thorium titanium oxide ThTiO4 (space group #88) by r2SCAN -> formation energy -3.74 eV/atom
cesium copper fluoride Cs2CuF6 (space group #139) by r2SCAN -> formation energy -2.22 eV/atom
Ga2B (space group P1) by r2SCAN -> formation energy 0.07 eV/atom
yttrium nitride Y5N4 (space group #12) by r2SCAN -> formation energy -1.73 eV/atom
Ba3RuO5 (space group P4/mmm), no spin by r2SCAN -> formation energy -2.38 eV/atom
Co2P-type MnFeP by r2SCAN -> formation energy -0.50 eV/atom
ordered Sn0.5Ge0.5 (space group #166) by r2SCAN -> formation energy 0.03 eV/atom
yttrium molybdenum nitride YMo4N5 (space group #26) by r2SCAN -> formation energy -0.85 eV/atom